Calculated properties

Task: estimate the r2SCAN meta-GGA result for trigonal AgCuNi in P3m1, No. 156.
Answer: total magnetic moment per atom 0.1 Bohr magnetons per atom

Task: estimate the GGA-PBE result for monoclinic Ca₂MoO₈W in C2, No. 5 (remark: doubtful).
Answer: orientationally averaged effective hole mass (harmonic average) 3.617 m0

Task: estimate the GGA-PBE result for cubic perovskite MoO₃Pb in Pm3̄m, No. 221 (under 2 GPa pressure).
Answer: density of states within about 0.2 eV of the Fermi energy 0.397 states/eV per atom

Q: What does GGA-PBE give for trigonal Si₂Sn₂Sr in P3̄m1, No. 164 (remark: doubtful)?
A: The density of states within about 0.2 eV of the Fermi energy is 0.269 states/eV per atom.